Simulation summary

| formula | system | theory | remark | transition level above valence band of amorphous InGaZnO4 (+2/-1) [eV] |
|---|---|---|---|---|
| N-decorated O vacancy near the interface of amorphous SiO2 on amorphous InGaZnO4 (interface model 2) | 0.5 Å into the a-InGaZnO4 from interface 2 | HISS | one site in one model; includes a wider rearrangement of the stack; the same calculation in HSE06 missed its lab check | 2.06 |